First-principles data

Within DFT (r2SCAN), MnCr2VTe6 (R-3) is found to have a ρ of 6.21 g cm⁻³, a ΔE vs. competing phases of 31 meV per atom, a cohesion energy of 3.34 eV atom⁻¹ and a DOS(EF) of 0.46 per eV per atom.

MnInF3 (P213) was studied in r²SCAN+U, where its magnetic moment per atom equals 0.00 μB per atom.

Within DFT (r2SCAN), FeCrN2 (I-42d, No. 122) is found to have a cell volume per atom of 10.8 Å^3/atom.

Within r²SCAN+rVV10, Rh2ZrS5 (Cmcm) is found to have a magnetic moment per atom of 0.00 μB per atom.

Ag3GaSiO5 (P2/c, No. 13) was studied in DFT (r2SCAN), where its magnetic moment per atom equals 0.00 μB per atom.

CuGeC (P3, No. 143) was studied in DFT (r2SCAN), where its cell volume per atom equals 14.8 Å^3/atom.

Within r²SCAN+U, Mg2VO3 (P-3m1, No. 164) is found to have an energy gain ΔE of the spin-spiral (SS) state vs. the lowest collinear state of 9.7 meV per magnetic atom, a pitch length of the magnetic spiral of 4 angstrom, a departure from collinearity between the closest mutually rotated neighbouring moments in the spiral of 60 degrees and a twist rate of the spin spiral of 805 ° per nm.

Within PET-MAD, harmonic, on a structure that the potential relaxed and DFT didn't, CuPdTe3 (P-3m1, No. 164) is found to have a lowest zone-center optical phonon frequency (MLIP, imaginary shown as negative) of 16 cm^-1, a MLIP highest zone-center phonon frequency without the non-analytical correction of 201 cm^-1, a lowest phonon frequency at cell-doubling wavevectors from a machine-learning potential (negative if imaginary) of 9 cm^-1, a MLIP minimum phonon frequency ω_min (negative if imaginary, otherwise 0) of 0 cm^-1, a phonon ω_max (MLIP) of 201 cm^-1 and an average vibrational frequency calculated with a machine-learned force field of 118 cm^-1.

Within DFT (r2SCAN), Ti3MoN5 (Cmcm, No. 63) is found to have an enthalpy of formation of -1.38 eV atom⁻¹.

CuFeO2 (P3m1, No. 156) was studied in r²SCAN+U, where its energy gain ΔE of the spin-spiral (SS) state vs. the lowest collinear state equals 10.1 meV per magnetic atom, its twist rate of the spin spiral equals 743 ° per nm, its pitch length of the magnetic spiral equals 5 angstrom and its departure from collinearity between the closest mutually rotated neighbouring moments in the spiral equals 60 degrees.

ScSbS3 (Pnma, No. 62) was studied in r²SCAN+rVV10, where its ρ equals 4.06 g cm⁻³, its ΔE vs. competing phases equals 108 meV per atom and its cohesion energy equals 4.41 eV atom⁻¹.

Within SCAN, Cu2O3 (Fdd2) is found to have a ρ of 5.97 g cm⁻³.

BaSrCa2Si2 (Pmn21) was studied in hybrid DFT (HSE06), where its theoretical band-gap energy equals 0.78 eV.

Ag2Zn2SiO5 (Cmcm, No. 63) was studied in DFT (r2SCAN), where its theoretical Eg^dir equals 1.55 eV.

Na2CoAlO4 (P2/c, No. 13) was studied in DFT (r2SCAN), where its magnetic moment per atom equals 0.00 μB per atom.

The (001) face of RuO2 (Pbcn, No. 60) was studied in DFT (r2SCAN), where its electron work function equals 5.41 eV. Experimentally, RuO2 (P42/mnm) has a work function of 5.1 eV.